Task: estimate the r2SCAN+rVV10 result for a ferroelectric o-phase (Pca21) Hf0.5Zr0.5O2 (001) layer between two grounded Ta-terminated TaN (111) contacts (8 cation planes thick, ordered alloy, rock-salt TaN strained to fit the film, abrupt single-domain model, polarization counted from cubic fluorite, with 1/2 O removed for each outermost cation at its top interface, polarized toward the top interface, at the interface that the polarization points toward) (remark: not checked against measurements; an electrode reconstructed; the film reconstructed here).
Answer: areal density of contacts from the film's O to the electrode's Ta 11.4 per nm², shortest length of contacts from the film's O to the electrode's Ta 2.13 Å, mean length of contacts from the film's O to the electrode's Ta 2.19 Å, areal density of contacts from the film's Zr to the electrode's Ta 16.4 per nm², shortest length of contacts from the film's Zr to the electrode's Ta 2.80 Å and mean length of contacts from the film's Zr to the electrode's Ta 3.34 Å